Calculations on Ge on the Al site neighboring N on the O site in alpha-aluminum(III) oxide (q = 0, point group C1) with HSE06 at r²SCAN's lattice yield a nitrogen–germanium bond distance in the defect center of 1.784 Å. Calculations on Ge on In's site next to N on O's site in bixbyite In2O3 (Ia-3) (charge 0, C1 symmetry) with HSE06 at r²SCAN's lattice yield a nitrogen–germanium bond distance in the defect center of 1.920 Å.